DFT results

| compound | space group | system | method | result | measured |
|---|---|---|---|---|---|
| Al4Te2SeS | P3m1 | - | PBE+D3(BJ) | stiffness matrix element C13 11.57 GPa; stiffness matrix element C33 33.43 GPa; stiffness matrix element C44 9.38 GPa; ν (Hill average) 0.250 | - |
| hexagonal close-packed Al | - | - | DFT (PBEsol) | stiffness matrix element C13 56.89 GPa; stiffness matrix element C33 121.8 GPa; stiffness matrix element C44 14.14 GPa; ν (Hill average) 0.369; isotropic aggregate VP 6.322 km/s; transverse elastic wave velocity in the polycrystal 2.876 km/s | Al (Fm-3m): longitudinal speed of sound 6374 m/s (293 K), transverse speed of sound 3.13 km/s (polycrystal, commercial purity foil, ultrasonic velocity); Al (fcc, Fm-3m): Poisson's ratio 0.33 |
| chalcopyrite ZnSiAs2 | I-42d | on the lattice of ZnGeAs2 | DFT (PBEsol) | stiffness matrix element C13 40.29 GPa; stiffness matrix element C33 99.92 GPa; stiffness matrix element C44 53.92 GPa; ν (Hill average) 0.215; isotropic aggregate VP 5.086 km/s; transverse elastic wave velocity in the polycrystal 3.066 km/s | - |
| HgMgS2 | P3m1 | - | DFT (PBE) | stiffness matrix element C13 36.60 GPa; stiffness matrix element C33 85.51 GPa; stiffness matrix element C44 14.54 GPa; ν (Hill average) 0.356; isotropic aggregate VP 3.961 km/s; transverse elastic wave velocity in the polycrystal 1.874 km/s | - |
| Ga2PAs | R3m | - | DFT-LDA | stiffness matrix element C13 38.75 GPa; stiffness matrix element C33 168.5 GPa; stiffness matrix element C44 44.81 GPa; ν (Hill average) 0.243; empirical Vickers hardness estimate 7.646 GPa; isotropic aggregate VP 5.518 km/s | - |
| ScNbS4 | I-4 | - | DFT (PBEsol) | stiffness matrix element C13 11.28 GPa; stiffness matrix element C33 22.80 GPa; stiffness matrix element C44 7.18 GPa; ν (Hill average) 0.285; isotropic aggregate VP 2.531 km/s; transverse elastic wave velocity in the polycrystal 1.387 km/s | - |
| LaSc2S4I | P4/mmm | - | DFT (PBE) | stiffness matrix element C13 31.13 GPa; stiffness matrix element C33 70.75 GPa; stiffness matrix element C44 6.17 GPa; ν (Hill average) 0.371; isotropic aggregate VP 4.682 km/s; transverse elastic wave velocity in the polycrystal 2.123 km/s | - |
| LaGaAl2O6 | R3 | - | DFT (PBE) | stiffness matrix element C13 89.52 GPa; stiffness matrix element C33 306.5 GPa; stiffness matrix element C44 64.41 GPa; ν (Hill average) 0.299; isotropic aggregate VP 7.094 km/s; transverse elastic wave velocity in the polycrystal 3.795 km/s | - |
| KYF2I2 | R3m | - | PBE+D3(BJ) | stiffness matrix element C13 11.94 GPa; stiffness matrix element C33 42.11 GPa; stiffness matrix element C44 10.35 GPa; ν (Hill average) 0.354 | - |
| InGaSSe | P-6m2 | - | PBE+D3(BJ) | stiffness matrix element C13 12.38 GPa; stiffness matrix element C33 34.22 GPa; stiffness matrix element C44 8.66 GPa; ν (Hill average) 0.269 | - |
| ZrTiN2 | P4/mmm | - | DFT (PBE) | stiffness matrix element C13 115.2 GPa; stiffness matrix element C33 551.9 GPa; stiffness matrix element C44 135.2 GPa; ν (Hill average) 0.236; isotropic aggregate VP 8.684 km/s; transverse elastic wave velocity in the polycrystal 5.107 km/s | - |
| B2NP | R3m | - | GFN1-xTB (tight binding) | stiffness matrix element C13 93.99 GPa; stiffness matrix element C33 579.8 GPa; stiffness matrix element C44 161.2 GPa; ν (Hill average) 0.184; empirical Vickers hardness estimate 25.79 GPa; isotropic aggregate VP 11.97 km/s | - |
| WNbC2 | P4/mmm | on the lattice of TaNbC2 | r2SCAN meta-GGA | stiffness matrix element C13 144.5 GPa; stiffness matrix element C33 597.2 GPa; stiffness matrix element C44 157.2 GPa; ν (Hill average) 0.251; isotropic aggregate VP 6.937 km/s; transverse elastic wave velocity in the polycrystal 4.001 km/s | - |
| Al3Sb2As | P3m1 | - | DFT (PBEsol) | stiffness matrix element C13 31.84 GPa; stiffness matrix element C33 113.9 GPa; stiffness matrix element C44 27.59 GPa | - |
| Al2AsSb | P3m1 | - | DFT (PBEsol) | stiffness matrix element C13 31.15 GPa; stiffness matrix element C33 127.7 GPa; stiffness matrix element C44 26.59 GPa | - |
| Ti2AgCu | P4mm | - | DFT (PBE) | stiffness matrix element C13 104.5 GPa; stiffness matrix element C33 155.5 GPa; stiffness matrix element C44 82.56 GPa; ν (Hill average) 0.306; isotropic aggregate VP 5.282 km/s; transverse elastic wave velocity in the polycrystal 2.792 km/s | - |
| Na2Zn2CSe | P4mm | - | DFT (PBEsol) | stiffness matrix element C13 -0.82 GPa; stiffness matrix element C33 34.51 GPa; stiffness matrix element C44 12.06 GPa; ν (Hill average) 0.199; isotropic aggregate VP 3.644 km/s; transverse elastic wave velocity in the polycrystal 2.234 km/s | - |
| IrCuAl2 | P4/mmm | - | DFT (PBE) | stiffness matrix element C13 139.1 GPa; stiffness matrix element C33 195.7 GPa; stiffness matrix element C44 108.4 GPa; ν (Hill average) 0.305; isotropic aggregate VP 5.242 km/s; transverse elastic wave velocity in the polycrystal 2.778 km/s | - |
| LuYO3 | P3m1 | - | DFT-LDA | stiffness matrix element C13 116.6 GPa; stiffness matrix element C33 205.0 GPa; stiffness matrix element C44 100.8 GPa; ν (Hill average) 0.349; isotropic aggregate VP 5.461 km/s; transverse elastic wave velocity in the polycrystal 2.629 km/s | - |
| Al2PAs | R3m | - | DFT (PBEsol) | stiffness matrix element C13 42.17 GPa; stiffness matrix element C33 153.4 GPa; stiffness matrix element C44 37.41 GPa | - |
| Al3PAs2 | I-4m2 | - | DFT (PBE) | stiffness matrix element C13 52.86 GPa; stiffness matrix element C33 110.4 GPa; stiffness matrix element C44 54.00 GPa; ν (Hill average) 0.256; empirical Vickers hardness estimate 6.362 GPa; isotropic aggregate VP 6.330 km/s | - |
| SnSe | P4_2/mmc | - | r2SCAN meta-GGA | stiffness matrix element C13 29.51 GPa; stiffness matrix element C33 135.1 GPa; stiffness matrix element C44 4.00 GPa; ν (Hill average) 0.405; isotropic aggregate VP 2.841 km/s; transverse elastic wave velocity in the polycrystal 1.135 km/s | SnSe (Pnma): Poisson's ratio 0.37 (ultrasonic pulse echo), transverse speed of sound 1250 m/s (ultrasonic pulse echo); SnSe (α, Pnma): longitudinal speed of sound 2717 m/s |
| ZrTiC2 | P4/mmm | - | DFT (PBE) | stiffness matrix element C13 105.5 GPa; stiffness matrix element C33 478.9 GPa; stiffness matrix element C44 156.7 GPa; ν (Hill average) 0.209; isotropic aggregate VP 8.809 km/s; transverse elastic wave velocity in the polycrystal 5.344 km/s | - |
| ScInN2 | R-3m | - | DFT (PBE) | stiffness matrix element C13 88.18 GPa; stiffness matrix element C33 339.4 GPa; stiffness matrix element C44 76.32 GPa | - |